Computed values

[DFT-r2SCAN] TiZnAl (space group Cmmm): density = 5.08 g/cm³, energy above competing phases = 5 meV/atom, cohesive energy = 3.63 eV/atom, states at Fermi level = 0.46 per eV per atom
[DFT-r2SCAN] LiZnP (space group P63mc): density = 3.82 g/cm³, energy above competing phases = 42 meV/atom, cohesive energy = 2.76 eV/atom